First-principles data

gas-phase dissociative ionization e⁻ + SiH2(OMe2) → SiH(OMe2)⁺ + H + 2 e⁻ by CCSD(T)//ωB97X-D3(BJ) (remark: not checked against measurements) -> thermodynamic threshold energy at 0 K 9.19 eV